Simulation summary

orthorhombic Ru2Si3 by r2SCAN meta-GGA -> C44 140 GPa, C55 106 GPa, C66 147 GPa
Ba2Ag5Ga3 (P-4m2) by r2SCAN meta-GGA -> C11 81.1 GPa, C12 28.1 GPa, C13 49.9 GPa, C33 76.6 GPa, C44 20.5 GPa, C66 16.8 GPa
Na2W2O7 (Cmc21) by r2SCAN meta-GGA -> C44 15.4 GPa, C55 68.9 GPa, C66 47.2 GPa
PdPtAgGa (P4mm) by r2SCAN meta-GGA -> C11 234 GPa, C12 118 GPa, C13 135 GPa, C33 198 GPa, C44 64.9 GPa, C66 43.2 GPa
Gd2Ni12As7 (P-6) by r2SCAN meta-GGA -> C11 240 GPa, C12 132 GPa, C13 111 GPa, C33 231 GPa, C44 46.9 GPa
Ca2LaPdPt2Sn3 (Amm2) by r2SCAN meta-GGA -> C44 43.8 GPa, C55 50.2 GPa, C66 34.8 GPa
FeScZn11 (C2/m) by r2SCAN meta-GGA -> C44 75.6 GPa, C55 55.2 GPa, C66 47.2 GPa, C15 -1.1 GPa, C25 -3.0 GPa, C35 7.7 GPa
C6H8N10S2Zn (P-1) by r2SCAN+rVV10 -> C11 18.3 GPa, C12 10.3 GPa, C13 12.7 GPa, C22 24.8 GPa, C23 10.0 GPa, C33 29.3 GPa
Ba4LaS5 (I4/m) by r2SCAN+rVV10 -> C11 111 GPa, C12 30.3 GPa, C13 17.8 GPa, C33 124 GPa, C44 19.4 GPa, C66 32.1 GPa
Na2Ni(SeO4)2·2H2O (P-1) by r2SCAN+U -> C11 110 GPa, C12 33.7 GPa, C13 24.0 GPa, C22 85.5 GPa, C23 30.9 GPa, C33 87.0 GPa
Se3SiTl2 (P-1) by r2SCAN+rVV10 -> C11 31.8 GPa, C12 16.2 GPa, C13 12.6 GPa, C22 37.6 GPa, C23 13.4 GPa, C33 48.1 GPa
AlCr2S6V (R3) by r2SCAN meta-GGA -> C11 176 GPa, C12 66.9 GPa, C13 71.0 GPa, C33 166 GPa, C44 69.4 GPa, C14 -10.2 GPa
C14H8ClCuN5O4 (Cc) by r2SCAN+rVV10 -> C44 4.7 GPa, C55 8.2 GPa, C66 6.9 GPa, C15 -5.7 GPa, C25 -4.4 GPa, C35 0.5 GPa
LaY2Ni4Ga2 (C2/m) by r2SCAN meta-GGA -> C46 6.3 GPa
Mn3O6Sr (Cc) by r2SCAN+U -> C46 6.5 GPa
Cu3Rh3S8 (R-3m) by r2SCAN meta-GGA -> C11 159 GPa, C12 91.0 GPa, C13 91.4 GPa, C33 142 GPa, C44 25.8 GPa, C14 -0.8 GPa
AgAl3La (I-4m2) by r2SCAN meta-GGA -> C11 133 GPa, C12 37.1 GPa, C13 59.0 GPa, C33 136 GPa, C44 57.3 GPa, C66 46.7 GPa
Ga2YZn10 (Fmmm) by r2SCAN meta-GGA -> C44 68.1 GPa, C55 28.2 GPa, C66 44.0 GPa
MgRh3Al2 (P4/mmm) by r2SCAN meta-GGA -> C11 328 GPa, C12 112 GPa, C13 106 GPa, C33 290 GPa, C44 108 GPa, C66 107 GPa
AgO8TeZr2 (C2/m) by r2SCAN meta-GGA -> C11 415 GPa, C12 22.2 GPa, C13 134 GPa, C22 352 GPa, C23 150 GPa, C33 355 GPa
PdPS (Pbcn) by r2SCAN+rVV10 -> C11 55.9 GPa, C12 35.1 GPa, C13 27.9 GPa, C22 240 GPa, C23 53.3 GPa, C33 282 GPa
C9H11BO4 (P-1) by r2SCAN+rVV10 -> C44 16.6 GPa, C55 11.7 GPa, C66 9.3 GPa, C14 0.5 GPa, C15 4.1 GPa, C16 2.2 GPa
Mg8AgZn2 (Immm) by r2SCAN meta-GGA -> C44 41.7 GPa, C55 25.8 GPa, C66 45.6 GPa
Au2PdSc8 (C2/m) by r2SCAN meta-GGA -> C44 53.3 GPa, C55 23.6 GPa, C66 49.3 GPa, C15 -6.8 GPa, C25 0.8 GPa, C35 -5.3 GPa